Calculated properties

Zr2Re (P42/mnm) / r2SCAN meta-GGA / total DOS at the Fermi energy calculated with SOC 0.92 per eV per atom
lithium disulfide (Li2S2) (P42/mnm) / r2SCAN meta-GGA / valence-band separation E_v1 − E_v2 0.00 eV
La2ScIr4Sb3 (P-4m2), 193Ir Mössbauer spectrum / r2SCAN meta-GGA / average isomer shift relative to Ir metal -0.39 mm/s
CrCoRuAl (F-43m) / r2SCAN meta-GGA / minimum Co–Al interatomic distance 2.53 angstrom / minimum Cr–Co interatomic distance 2.53 angstrom / minimum Cr–Ru interatomic distance 2.53 angstrom
platinum disulfide (PtS2) (P63mc) / r²SCAN+rVV10 / effective mass of electrons in the (001) plane 0.33 mₑ / electron effective mass along the c axis 0.41 mₑ
Zr2CoRu (P4/mmm) / r2SCAN meta-GGA / Zr 4d partial density of states at the Fermi level per eV per Zr atom 0.56 / Co 3d partial density of states at the Fermi level per eV per Co atom 0.24 / Ru 4d partial density of states at the Fermi level per eV per Ru atom 0.23
IST (In3SbTe2) (P-3m1) / r²SCAN+rVV10 (remark: metallic, and in good metals electrons carry most of the heat) / r²SCAN Wiedemann-Franz electronic thermal conductivity κ_el at 300 K 42 W m-1 K-1 / Pugh ratio (K/G) 2.01 / longitudinal speed of sound 3.60 km/s / transverse sound velocity 1.97 km/s / Debye sound velocity v_D 2.20 km/s / θ_D 213 K / minimal lattice thermal conductivity (k_min) 0.45 W m-1 K-1
Rb2RuF6 (P-3m1) / r2SCAN meta-GGA / volume 16 Å³/atom
CaPd5Sb3 (Cmcm) / r2SCAN meta-GGA / bandwidth of hyperbolic dispersion 0.00 eV / average interband dielectric loss factor ε″ over the 800–2500 nm band 41
CaBe2Ge2-type CeNi2As2 / r2SCAN meta-GGA / centre of gravity of the occupied As 4s states with respect to the Fermi energy -11.79 eV / 4p-projected electron count per As site in the occupied bands 3.6 / centre of gravity of the occupied As 4p states with respect to the Fermi energy -4.19 eV
TiCu2Au (Fm-3m) / r2SCAN meta-GGA (remark: metallic, and in good metals electrons carry most of the heat) / Pugh ratio (K/G) 3.25 / longitudinal speed of sound 4.64 km/s / transverse sound velocity 2.17 km/s / Debye sound velocity v_D 2.44 km/s / θ_D 302 K / minimal lattice thermal conductivity (k_min) 0.86 W m-1 K-1
Sc3PuS4 (R-3m) / r2SCAN meta-GGA / absorption cross section per particle volume (C_abs/V) for a small sphere immersed in water, 400 to 700 nm 47 μm²/μm³ / absorption cross section per particle volume (C_abs/V) for a small sphere immersed in water, 700 to 1350 nm 7.6 μm²/μm³
V3Fe3C (Fd-3m) / r²SCAN+SOC / orbital magnetic moment of vanadium with spins along the a axis -0.023 Bohr magnetons
La2Cu3Zn5 (Ibam) / r2SCAN meta-GGA / absorption cross section per particle volume (C_abs/V) for a small sphere immersed in water, 400 to 700 nm 21 μm²/μm³ / absorption cross section per particle volume (C_abs/V) for a small sphere immersed in water, 700 to 1350 nm 4.2 μm²/μm³
Cu2(SeH)Se (C2/m) / r²SCAN+rVV10 / color coordinate L* 44 / a* -4 / b* coordinate in CIELAB colour space -11 / CIELAB chroma C* 11
Hf2VCr3 (R-3m) / r2SCAN meta-GGA / Drude plasma frequency 2.85 eV / rms band velocity at the Fermi level 2.46 ×10⁵ m/s / ρλ 16.5 ×10⁻¹⁶ Ω m² / lowest plasma frequency ω_p 2.76 eV / Drude plasma energy (maximum over directions) 2.90 eV / resistivity–mean free path product along the best axis 16.2 ×10⁻¹⁶ Ω m²